Calculations on ordered NbNiSi0.25Ge0.75 (space group I4mm) (-0.75% axial strain in the [110] direction) with r²SCAN (remark: without LO-TO splitting) yield an ω_max(Γ) of 399 cm⁻¹.
With GGA-PBEsol, we obtain for intermetallic Mg3Pd2In (space group P4/mmm) (remark: without LO-TO splitting) an ω_max(Γ) of 287 cm⁻¹.
Calculations on lithium silver gallium telluride (LiAgGa2Te4) (space group I-4) (+1.2% axial strain in the [110] direction) with r²SCAN (remark: without LO-TO splitting) yield an ω_max(Γ) of 310 cm⁻¹.
With PET-OMAD-S (machine-learned potential), we obtain for Al3PAsSb (space group P3m1) (remark: without LO-TO splitting) an ω_max(Γ) of 430 cm⁻¹.